Calculations on O2Se2Sr2Zr (I4/mmm, no. 139) with DFT-PBEsol yield a lowest optical phonon at the zone centre (negative if imaginary) of 74.17 cm⁻¹, a mean electronic relative permittivity of 6.455, an onset of strong absorption (10 per μm) of 2.507 eV, a reflectance at 589 nm of 24.81 %, a refractive index at 589 nm of 2.949 and an extinction coefficient at 589 nm of 0.307.